First-principles data

[DFT-PBEsol] SrNbSbO6 [P312] (remark: doubtful: the cell and its end members may not have kept one structure): ΔH_mix relative to SrSb2O6 (P-31m) and SrNb2O6 (P-31m) = 44.69 meV per atom